Computed values

With ωB97M-V//ωB97X-D3(BJ), we obtain for the reaction of NbH2Cl3 with H2 to form NbH3Cl2 and HCl in the gas phase (remark: this method missed its lab check on transition metals' reaction enthalpies) a molar reaction enthalpy Δ_rH at T = 298 K of 110.9 kJ/mol, a ΔG_rxn (100 °C, 1 bar) of 104.4 kJ/mol, a ΔG_rxn (200 °C, 1 bar) of 102.5 kJ/mol, a ΔG_rxn (300 °C, 1 bar) of 100.8 kJ/mol and a ΔG_rxn (400 °C, 1 bar) of 99.1 kJ/mol.

With rev-vdW-DF2, we obtain for the reaction MoCp(CO)2(NO)(g) + 1/2 CH3CH(CH3)OH(g) → Mo(s) + 1/2 CpH(g) + 1/2 CH3C(CH3)O(g) + 5/8 CH2CHCCH(g) + 3/2 CO2(g) + 1/2 HCN(g) + 1/4 N2(g) (remark: this method missed its lab check, putting depositions too far uphill) a reaction energy (electronic) of 0.91 eV, a reaction Gibbs energy at 200 °C with all gaseous species at partial pressures of 1 bar of -0.95 eV, a reaction Gibbs energy at 300 °C with all gaseous species at partial pressures of 1 bar of -1.31 eV and a reaction Gibbs energy at 400 °C with all gaseous species at partial pressures of 1 bar of -1.66 eV.

Calculations on O2 adsorbed on Ir(211) already carrying 1.8 CH2CHCH2 adsorbates per square nanometre (periodic surface cell of 1.09 square nanometres) with optB88-vdW//rev-vdW-DF2 (remark: the same calculation in rev-vdW-DF2 missed its lab check on clean surfaces) yield an adsorption energy E_ads (negative = bound) of -2.64 eV.

With r2SCAN ΔSCF on r2SCAN+rVV10 geometries, we obtain for an F atom (bonded to 3 La of the surface) of reacted ClF3 (split into ClF2 (on La) and F (on La)) on hydroxylated hexagonal La2O3(0001), with 10.0 OH per nm² (coverage 0.83 per nm²) (remark: not checked against measurements; one of several forms of this termination; the surface is metastable, as it has a lower form; other products may be lower) an initial-state effect on the fluorine 1s binding-energy shift with respect to F bound to Cl in gas-phase ClF3, an average over 3 such atoms of -4.29 eV.

With HSE06, we obtain for a complex of a N atom occupying an O lattice site and a Ti atom occupying a Hf lattice site in hafnon (HfSiO4) (lowest formation energy configuration for each q) (remark: not checked against measurements) a lowest of the three principal elastic dipole components, charge -1, Fermi level pinned to the VBM (positive = lattice dilation) of -5.2 eV, an intermediate principal value of the elastic dipole tensor (positive = expansive) for charge state -1, Fermi level at the VBM of -4.1 eV and a largest eigenvalue of the defect force-dipole tensor at charge -1, with the Fermi level at the valence band edge (positive when the defect expands the lattice) of 0.6 eV.

Calculations on the reaction SiH2Cl2* → SiHCl2* + H* on Co/Si-terminated CoSi(100) precovered with 3.4 CO per nm² (1.17 nm² cell) with rev-vdW-DF2 (remark: this method missed its lab check on clean surfaces' barriers) yield an energy barrier for the surface reaction from the adsorbed initial state of 0.31 eV, an E_TS − E(separately adsorbed products) of 0.23 eV and a transition-state level on the energy profile, with the gas-phase reactant as zero of -1.45 eV.

Calculations on an O atom (bonded to 2 In and 2 Zn; 3.34 Å from the defect) at an O vacancy with one H 4.3 Å away (charge +1; as H on metal; the missing O was bonded to 3 Ga and 1 Zn; the metals nearest to the vacant site are Ga at 2.1 Å, Zn at 2.2 Å, Ga at 2.4 Å, Ga at 2.5 Å and Ga at 3.1 Å) in amorphous InGaZnO4 of low density (5.53 g/cm³) with LAK on r2SCAN geometries (remark: such values missed their lab check; a learned potential made the glass; the structure isn't a minimum in HSE06) yield a nuclear quadrupole coupling constant C_Q of ¹⁷O of 2.29 MHz.

Calculations on one In adatom on adsorbate-free anatase TiO2(101) with PBEsol (remark: the same calculation in r2SCAN+rVV10 missed its lab check on barriers) yield an adatom migration barrier for hopping in the most favorable direction of 0.436 eV and a surface migration energy by the hopping mechanism, second easiest direction of 0.875 eV.

With r2SCAN+rVV10, we obtain for the band of the O-H stretch of OH bonded to Zr (the 3rd highest in wavenumber of 3 such; one mode per cell) at the reacting site before the step Zr-O-H* + Hf(NMe2)4 → Zr-O-Hf(NMe2)3* + HNMe2 (earlier: ZrCl4 binds at O-H and loses Cl as HCl, then H2O replaces the grafted group's Cl with OH, releasing HCl (three times)) on hydroxylated α-cristobalite SiO2(101) (single silanols, 4.9 OH/nm²) (slab model with a cell area of 1.6 nm²) (remark: not checked against measurements) an IR intensity per cell with the field normal to the surface of 17 km/mol.

With HSE06 (relaxed in HSE06) + transition-state theory with r2SCAN prefactors, we obtain for V_O in a-In-Ga-Zn-O (In:Ga:Zn = 2:1:2) (independent structural model 6 with 161 atoms) (remark: a learned potential made the glass; not checked against measurements; corrected for the glass's own relaxation) a log10 of the defect diffusion coefficient in cm²/s for charge state +2 at 300 °C of -16.5.

Calculations on substitutional Sb_Si at the coincidence-site interface of C54-structure TiSi2(001) with TiN(111) terminated by Ti (a single solute atom per 1.38 nm², 7:19 in-plane cell ratio, misoriented by 4.2°, TiN strained -3.1%/-3.6%, shortest axis taken as a and longest as c) with RPBE (remark: the same calculation in r2SCAN missed its lab check; an idealized interface, with no sites tried inside the TiN; the host has moments that may be an artifact; the interface was relaxed in a higher electronic state; the conductor would break within itself first) yield a Rice-Wang embrittlement energy per solute atom, signed negative for embrittlers and positive for cohesion enhancers, solute ending up on the TiN fracture surface of -2.02 eV.

With LAK ΔSCF on r2SCAN geometries, we obtain for a Ti atom (bonded to 3 N at 2.03 to 2.08 Å, 1 O at 2.37 Å and 1 Si at 2.54 Å; bonded to the added Si; in the electrode's outer plane that the polarization points towards) at Si on Hf's site (2.0 Å into the orthorhombic Hf0.5Zr0.5O2 from the electrode's outer plane that the polarization points towards) in a stack of o-phase Hf0.5Zr0.5O2 MIM stack (TiN(111) electrodes, O excess of 5.6 atoms nm⁻²) (remark: atoms' shifts narrowly missed their lab check; one small model of the interface; the oxide has a head-to-head domain wall; includes a wider rearrangement of the stack; atoms move off their sites) a Ti 2p3/2 BE (vs. E_F, calibrated to one measured line) of 454.25 eV and a ΔE_B(Ti 2p) relative to the electrode-interior average without the defect of -0.78 eV.

Calculations on an O atom (bonded to 3 Al at 1.81 to 1.83 Å; 2.4 Å from the defect's centre; 3.9 Å into the amorphous Al2O3 from the other interface) at an O vacancy (charge 0; 5.2 Å into the amorphous Al2O3 from the interface) in a stack of amorphous ZrO2 on amorphous Al2O3 with r2SCAN ΔSCF on HSE06 geometries (remark: atoms' shifts narrowly missed their lab check; one small model of the interface) yield a change in the same atom's O 1s binding energy on introducing the defect of 0.21 eV.

Calculations on an O atom (bonded to 3 In and 1 Ga; 3.40 Å from the defect) at an O vacancy (charge 0; the missing O was bonded to 2 In and 1 Ga; nearest metals In at 1.9 Å, In at 2.1 Å, Ga at 2.1 Å, In at 3.4 Å and In at 3.5 Å) in a-InGaO (In:Ga = 3:1) with HSE06 on r2SCAN geometries (remark: such values missed their lab check; a learned potential made the glass; it may ionize in a larger cell) yield a nuclear quadrupole coupling constant C_Q of ¹⁷O of 2.90 MHz.

With optB86b-vdW, we obtain for a 5-layer stack of WS2 in AbA BcB CaC AcA CaC stacking (sites lettered from the bottom, anions in capitals) (remark: not checked against measurements; this method probably binds layers somewhat too strongly) an interlayer binding energy E_b per interface of 25.26 meV Å⁻².

With HSE06 ΔSCF on r2SCAN geometries, we obtain for a complex of a Hf atom occupying an In lattice site and a N atom occupying an O lattice site in bixbyite In2O3 (Ia-3) (charge 0, on the In site with 6 O at 2.13 to 2.23 Å, atom: In with 1 N at 2.13 Å and 5 O at 2.17 to 2.27 Å, 2.1 Å from the defect) (remark: such values missed their lab check, which had only other elements) an In 3d XPS chemical shift vs. the equivalent site in the defect-free crystal of -0.33 eV and an In 3d XPS chemical shift vs. the mean of all indium sites in the defect-free crystal of -0.32 eV.